First-principles data

- rhombohedral ZnMg$_4$Ca$_2$ in R$\bar{3}$m: DFT (r2SCAN) width of hyperbolic range 0.00 eV, mean interband ε2 from 800 to 2500 nm 52
- Mg3Pd2Zn9 in Immm: DFT (r2SCAN) width of hyperbolic range 0.00 eV, mean interband ε2 from 800 to 2500 nm 55
- orthorhombic Ag$_5$PdMg$_2$ in Pbam: DFT (r2SCAN) width of hyperbolic range 0.00 eV, mean interband ε2 from 800 to 2500 nm 21
- rhombohedral TaZr$_3$S$_8$ in R$\bar{3}$m: r2SCAN+rVV10 width of hyperbolic range 0.24 eV, mean interband ε2 from 800 to 2500 nm 0.46
- tetragonal Au$_4$Pd$_5$W in P4/mmm: DFT (r2SCAN) width of hyperbolic range 0.00 eV, mean interband ε2 from 800 to 2500 nm 48
- Mg4PdCu2 in R-3m: DFT (r2SCAN) width of hyperbolic range 0.00 eV, mean interband ε2 from 800 to 2500 nm 39
- orthorhombic Ga$_2$AuCa$_3$ in Cmmm: DFT (r2SCAN) width of hyperbolic range 0.00 eV, mean interband ε2 from 800 to 2500 nm 26
- monoclinic AlCe$_3$ in P2$_1$/m: DFT (r2SCAN) width of hyperbolic range 0.00 eV, mean interband ε2 from 800 to 2500 nm 56
- tetragonal BiMgBaSb in I4/mmm: r2SCAN+rVV10 width of hyperbolic range 1.20 eV, mean interband ε2 from 800 to 2500 nm 4.5
- orthorhombic Zn$_3$Rh in Pmmn: DFT (r2SCAN) width of hyperbolic range 0.00 eV, mean interband ε2 from 800 to 2500 nm 32
- orthorhombic ZnMnCr in Imm2: DFT (r2SCAN) width of hyperbolic range 0.54 eV, mean interband ε2 from 800 to 2500 nm 11
- hexagonal Ti$_3$N$_2$S in P6$_3$/mmc: DFT (r2SCAN) width of hyperbolic range 0.00 eV, mean interband ε2 from 800 to 2500 nm 65
- orthorhombic SnZn$_2$Ba$_2$ in Cmmm: DFT (r2SCAN) width of hyperbolic range 0.00 eV, mean interband ε2 from 800 to 2500 nm 28
- tetragonal Ga$_4$Au$_3$Sr$_2$Si in P$\bar{4}$m2: DFT (r2SCAN) width of hyperbolic range 0.00 eV, mean interband ε2 from 800 to 2500 nm 43
- tetragonal Sn$_4$InMg$_4$ in I4/m: DFT (r2SCAN) width of hyperbolic range 0.00 eV, mean interband ε2 from 800 to 2500 nm 81
- tetragonal Pd$_7$Ge$_2$Te in I4/mmm: DFT (r2SCAN) width of hyperbolic range 0.00 eV, mean interband ε2 from 800 to 2500 nm 28
- tetragonal AgIr$_4$Y$_5$ in P4/mmm: DFT (r2SCAN) width of hyperbolic range 0.00 eV, mean interband ε2 from 800 to 2500 nm 48
- CaLa3Au4 in I4/mmm: DFT (r2SCAN) width of hyperbolic range 0.00 eV, mean interband ε2 from 800 to 2500 nm 27
- orthorhombic GaAu$_2$Ca$_2$ in Immm: DFT (r2SCAN) width of hyperbolic range 0.00 eV, mean interband ε2 from 800 to 2500 nm 47
- tetragonal Al$_4$La in I4/mmm: DFT (r2SCAN) width of hyperbolic range 0.00 eV, mean interband ε2 from 800 to 2500 nm 43
- tetragonal CuPdMg$_6$ in I4/mmm: DFT (r2SCAN) width of hyperbolic range 0.00 eV, mean interband ε2 from 800 to 2500 nm 35
- tetragonal Zn$_4$Cu$_2$Pt in I4/mmm: DFT (r2SCAN) width of hyperbolic range 0.00 eV, mean interband ε2 from 800 to 2500 nm 44
- Ba2PdPt4Ga3 in P-4m2: DFT (r2SCAN) width of hyperbolic range 0.00 eV, mean interband ε2 from 800 to 2500 nm 37
- tetragonal ordered Pt$_2$Ge$_{0.5}$Si$_{0.5}$ in P4/mmm: DFT (r2SCAN) width of hyperbolic range 0.00 eV, mean interband ε2 from 800 to 2500 nm 15
- monoclinic Sn$_2$Cu$_3$Ca in C2/m: DFT (r2SCAN) width of hyperbolic range 0.00 eV, mean interband ε2 from 800 to 2500 nm 27
- tetragonal Zn$_5$AuNi$_4$ in P4/mmm: DFT (r2SCAN) width of hyperbolic range 0.00 eV, mean interband ε2 from 800 to 2500 nm 24
- orthorhombic Al$_2$CoLa$_5$ in Pbam: DFT (r2SCAN) width of hyperbolic range 0.00 eV, mean interband ε2 from 800 to 2500 nm 43
- orthorhombic Zn$_5$Pt$_2$Sr in Immm: DFT (r2SCAN) width of hyperbolic range 0.00 eV, mean interband ε2 from 800 to 2500 nm 41
- tetragonal Pd$_5$MgLa$_2$ in I4mm: DFT (r2SCAN) width of hyperbolic range 0.00 eV, mean interband ε2 from 800 to 2500 nm 32
- orthorhombic Ni$_2$MgY$_6$ in Immm: DFT (r2SCAN) width of hyperbolic range 0.00 eV, mean interband ε2 from 800 to 2500 nm 38
- rhombohedral Zn$_6$CuPd in R$\bar{3}$m: DFT (r2SCAN) width of hyperbolic range 0.00 eV, mean interband ε2 from 800 to 2500 nm 7.2
- tetragonal Ir$_2$KAs$_2$ in I4/mmm: DFT (r2SCAN) width of hyperbolic range 0.21 eV, mean interband ε2 from 800 to 2500 nm 3.4